Computed values

1. Ti2Ga3Al4 (C2/m): DFT (r2SCAN) average imaginary part of the interband relative permittivity (800–2500 nm) 34
2. Sc3SnC (Pm-3m): DFT (r2SCAN) average imaginary part of the interband relative permittivity (800–2500 nm) 7.2
3. Ta2MoSi2 (P4/mbm): DFT (r2SCAN) average imaginary part of the interband relative permittivity (800–2500 nm) 52
4. Cu2Ag7 (I4/mmm): DFT (r2SCAN) average imaginary part of the interband relative permittivity (800–2500 nm) 6.2
5. Y4Se3S (Pm-3m): DFT (r2SCAN) average imaginary part of the interband relative permittivity (800–2500 nm) 2.1
6. TiNi2Ga2 (Pmmn): DFT (r2SCAN) average imaginary part of the interband relative permittivity (800–2500 nm) 31
7. Zr2V4Si3C3 (C2/c): DFT (r2SCAN) average imaginary part of the interband relative permittivity (800–2500 nm) 48
8. Sc2PtAs (Amm2): DFT (r2SCAN) average imaginary part of the interband relative permittivity (800–2500 nm) 15